First-principles data

Crystal & System & Theory & Remark & Solute energy relative to that at its most favourable site in bulk W (negative values indicate a segregation tendency) [eV] \\
\hline
W bicrystal (bcc) with O interstitial at its asymmetric Σ27 (1 $\bar{4}$ 1)/($\bar{1}$1 $\bar{4}$ 5) boundary, 35.4° & position 29 in the MLIP stability order of 88 sites (most stable = 1), coverage of 0.78 solute atoms per nm² & r2SCAN & not checked against measurements; the solute changed the boundary's structure & -2.46 \\